{"compound": "rhombohedral Sn₂SeTe", "space_group": "R-3m", "system": "(11-20) face, film thickness 8.7 Å", "method": "PBEsol", "computed E_gap [eV]": 0.51}
{"compound": "monoclinic InAl₃As₄", "space_group": "Cm", "system": "(010) face, film thickness 8.2 Å", "method": "PBEsol", "computed E_gap [eV]": 1.09}
{"compound": "CdHgTe2", "space_group": "P3m1", "system": "(11-20) surface, 11.7 Å film", "method": "PBE+rVV10L", "computed E_gap [eV]": 0.85}
{"compound": "monoclinic GeSi₃", "space_group": "C2/m", "system": "(100) face, slab thickness 12.7 Å, H-passivated", "method": "PBEsol", "computed E_gap [eV]": 0.75}
{"compound": "monoclinic SnGe₃", "space_group": "C2/m", "system": "(001) face, slab thickness 21.4 Å, H-passivated", "method": "PBEsol", "computed E_gap [eV]": 0.00}
{"compound": "HfN", "space_group": "Immm", "expt.": "HfN (Fm-3m): band gap 0 eV (a metal, no gap)", "method": "LAK", "computed E_gap [eV]": 0.00}
{"compound": "TiPt₂TeSSe₄", "system": "ultrathin sheet", "method": "PBE", "remark": "doubtful: the gap is so narrow that the bands may be crossed or inverted", "computed E_gap [eV]": 0.11}
{"compound": "tetragonal InZrCN", "space_group": "P4/mmm", "system": "(110) face, film thickness 4.6 Å", "method": "LDA", "computed E_gap [eV]": 0.00}
{"compound": "rock-salt ZnO", "space_group": "Fm-3m", "expt.": "ZnO (phase not stated): band gap 3.4 eV (intrinsic, undoped)", "method": "GLLB-SC", "computed E_gap [eV]": 2.26}
{"compound": "orthorhombic Mg₃Zn₂O₅", "space_group": "Immm", "system": "(001) face, film thickness 7.5 Å", "method": "r²SCAN", "computed E_gap [eV]": 1.44}
{"compound": "hexagonal niobium dioxide (NbO₂)", "space_group": "P6₃/mmc", "system": "ultrathin sheet, 1-layer slab", "expt.": "bulk NbO2 (I41/a): band gap 0.88 eV", "method": "LDA (VWN)", "computed E_gap [eV]": 0.00}
{"compound": "chalcopyrite AgGaS2", "space_group": "I-42d", "system": "(110) surface, 6.0 Å film", "expt.": "bulk AgGaS2 (I-42d): band gap 2.7 eV (300 K, thermal gap)", "method": "HSE06@PBE", "computed E_gap [eV]": 2.84}